DFT results

1. monoclinic HfO2 (P21/c), Sn–N defect pair (Sn_Hf–N_O), charge +2, spin 1/2, on the O site with 3 Hf at a mean 2.08 Å, about C1 symmetry, nucleus: O with 3 Hf at 2.05 to 2.11 Å, 2.71 Å from the atom with the most spin: DFT-HSE06 PAW-sphere p spin population of the atom 0.023 electrons